Within r2SCAN+D3(BJ), a F-on-O substitution (6-fold site) in tetragonal SrTiO3 (1 in every 24 substituted) (remark: doubtful: the moment doesn't fit the electron count, so bands are partly filled on this k-mesh) is found to have a net μ_spin per cell of 0.524 Bohr magnetons and a largest atomic spin magnetic moment of 0.074 Bohr magnetons.
Within r2SCAN0, Bi substituting for Se in Ba2Ag2SeTeF2 in P4mm (1 in 4) (remark: doubtful) is found to have a net μ_spin per cell of 1 Bohr magnetons.
Within PBEsol, a neutral N vacancy (site 1 of 2) in rhombohedral K3CuC4N4 in R3c (24-atom supercell) is found to have a net μ_spin per cell of 3 Bohr magnetons and a largest atomic spin magnetic moment of 1.511 Bohr magnetons.
A neutral H vacancy in cubic Rb2KCoH6 in Fm-3m (40-atom supercell) was studied in LDA, where its net μ_spin per cell equals 1 Bohr magnetons and its largest atomic spin magnetic moment equals 0.656 Bohr magnetons.
A Fe-on-In substitution in corundum-type In2O3 in R-3c (1 in every 16 substituted) was studied in PBEsol, where its net μ_spin per cell equals 5 Bohr magnetons and its largest atomic spin magnetic moment equals 3.859 Bohr magnetons.
Within HSEsol, a neutral Sr-on-Ta antisite in Ba3SrTa2O9 in P63/m (30-atom cell) is found to have a net μ_spin per cell of 3 Bohr magnetons and a largest atomic spin magnetic moment of 0.846 Bohr magnetons.
Within vdW-DF-C09, an Ir-on-Si substitution in cubic SrSiO3 in Pm-3m (1 in every 8 substituted) is found to have a net μ_spin per cell of 1 Bohr magnetons.
A Mn-on-Fe substitution (4-fold site) in monoclinic CuFe4NiO8 in C2/m (x_Mn = 25%) was studied in PBEsol+SOC (remark: doubtful: the moment doesn't fit the electron count, so bands are partly filled on this k-mesh), where its net μ_spin per cell equals 12.43 Bohr magnetons, its largest atomic spin magnetic moment equals 3.724 Bohr magnetons and its largest orbital moment magnitude on any atom equals 0.139 Bohr magnetons.
Neutral Rh on the Co site in tetragonal Ti4RhCo in P4/mmm (24-atom supercell) was studied in optPBE-vdW (remark: doubtful: the run may have ended in a false, metastable or unconverged electronic or spin state), where its net μ_spin per cell equals 0.001 Bohr magnetons and its largest atomic spin magnetic moment equals 0.001 Bohr magnetons.
Mn substituting for Cd (next to 1 Se and 3 Te) in Cd2Hg2SeTe3 in Pm (1 in 8) was studied in r2SCAN+rVV10 (remark: doubtful: the moment doesn't fit the electron count, so bands are partly filled on this k-mesh), where its net μ_spin per cell equals 4.889 Bohr magnetons and its largest atomic spin magnetic moment equals 4.421 Bohr magnetons.
Re substituting for Ta in Ta2VO6 in P42/mnm (1 in 8) was studied in r²SCAN (remark: not the ground state; doubtful: the run may have ended in a false, metastable or unconverged electronic or spin state), where its net μ_spin per cell equals 12 Bohr magnetons and its largest atomic spin magnetic moment equals 2.157 Bohr magnetons.
A neutral Ir vacancy (site 1 of 2) in tetragonal CrIr2Rh in I-4m2 (32-atom supercell) was studied in SCAN+rVV10 (remark: doubtful), where its net μ_spin per cell equals 15.64 Bohr magnetons.
Within r²SCAN, Ge substituting for Ta in ZrTaN3 in Pnma (1 in 8) is found to have a net μ_spin per cell of 1 Bohr magnetons and a largest atomic spin magnetic moment of 0.602 Bohr magnetons.
A Gd-on-Ca substitution in ilmenite-type CaSnO3 (x_Gd = 25%) was studied in r²SCAN (remark: doubtful), where its net μ_spin per cell equals 7.038 Bohr magnetons and its largest atomic spin magnetic moment equals 6.906 Bohr magnetons.
An In-on-Mo substitution in wolframite-type MgMoO4 (1 in every 4 substituted) was studied in PBEsol, where its net μ_spin per cell equals 3 Bohr magnetons and its largest atomic spin magnetic moment equals 0.647 Bohr magnetons.
Within revTPSS, a neutral Zn vacancy in cubic ZnN2O6 in Pa-3 (36-atom supercell) is found to have a net μ_spin per cell of 2 Bohr magnetons and a largest atomic spin magnetic moment of 0.106 Bohr magnetons.
Within rMGGAC, Ba substituting for La in LaCoH6 in R-3m (1 in 4) is found to have a net μ_spin per cell of 1 Bohr magnetons and a largest atomic spin magnetic moment of 0.386 Bohr magnetons.
Within WC, V substituting for Ti (site 3 of 3) in Ti3SiO8 in Pm (1 in 6) is found to have a net μ_spin per cell of 1 Bohr magnetons and a largest atomic spin magnetic moment of 0.882 Bohr magnetons.
Within r²SCAN, a neutral Cl interstitial in RbKTl2Cl4 in P2/m (32-atom cell) is found to have a net μ_spin per cell of 1 Bohr magnetons and a largest atomic spin magnetic moment of 0.163 Bohr magnetons.
A Ru-on-Ga substitution (site 2 of 3) in triclinic In5Ga3P5Sb3 in P1 (1 in every 6 substituted) was studied in r²SCAN (remark: doubtful: the moment doesn't fit the electron count, so bands are partly filled on this k-mesh), where its net μ_spin per cell equals 0.889 Bohr magnetons and its largest atomic spin magnetic moment equals 0.404 Bohr magnetons.
A Tl-on-Hg substitution in trigonal MgHgZnSe3 in P3m1 (1 in every 4 substituted) was studied in vdW-DF2 (remark: doubtful: the moment doesn't fit the electron count, so bands are partly filled on this k-mesh), where its net μ_spin per cell equals 0.554 Bohr magnetons and its largest atomic spin magnetic moment equals 0.115 Bohr magnetons.
An O-on-P substitution in tetragonal Al5P2Sb3 in I-4m2 (1 in every 10 substituted) was studied in r²SCAN, where its net μ_spin per cell equals 1 Bohr magnetons.
Within PBEsol, Fe substituting for Bi in Ti4SnBiN2 in P-6m2 (1 in 4) (remark: doubtful) is found to have a net μ_spin per cell of 1.73 Bohr magnetons.
Within LDA, a neutral P vacancy (site 3 of 7) in rhombohedral InGa3Al3P7 in R3m (42-atom supercell) (remark: doubtful) is found to have a net μ_spin per cell of 0.375 Bohr magnetons and a largest atomic spin magnetic moment of 0.097 Bohr magnetons.
Within BEEF-vdW, C substituting for N (1-fold site) in LiN3 in R-3m (1 in 24) is found to have a net μ_spin per cell of 0.998 Bohr magnetons and a largest atomic spin magnetic moment of 0.373 Bohr magnetons.
A Bi-on-Ge substitution in tetragonal BeAg2GeS4 in I-4 (1 in every 4 substituted) was studied in rev-vdW-DF2, where its net μ_spin per cell equals 0.996 Bohr magnetons and its largest atomic spin magnetic moment equals 0.115 Bohr magnetons.
Within r²SCAN, As substituting for P (site 2 of 2) in MgCu2P2O8 in P1 (1 in 8) is found to have a net μ_spin per cell of 0.000 Bohr magnetons and a largest atomic spin magnetic moment of 0.722 Bohr magnetons.
Within TASK, the neutral Li interstitial in monoclinic AlVO4 in P2/c (24-atom supercell) is found to have a net μ_spin per cell of 1 Bohr magnetons and a largest atomic spin magnetic moment of 0.915 Bohr magnetons.
An As-on-Se substitution (next to 1 Cu and 1 Nb) in monoclinic KCu2NbSe4 in Pm (1 in every 16 substituted) was studied in PBEsol (remark: doubtful), where its net μ_spin per cell equals 0.250 Bohr magnetons and its largest atomic spin magnetic moment equals 0.066 Bohr magnetons.
A Ru-on-Ti substitution (site 1 of 2) in orthorhombic BaTiO3 in C2221 (1 in every 6 substituted) was studied in r²SCAN, where its net μ_spin per cell equals 2 Bohr magnetons and its largest atomic spin magnetic moment equals 1.242 Bohr magnetons.
Within r2SCAN+rVV10, As substituting for S (site 1 of 2) in GaSH in P1 (1 in 8) (remark: doubtful: the cell isn't fully relaxed) is found to have a net μ_spin per cell of 1 Bohr magnetons and a largest atomic spin magnetic moment of 0.249 Bohr magnetons.
H substituting for O (site 3 of 3) in β-SeO2 in Pmc21 (1 in 16) was studied in MS2, where its net μ_spin per cell equals 1 Bohr magnetons and its largest atomic spin magnetic moment equals 0.345 Bohr magnetons.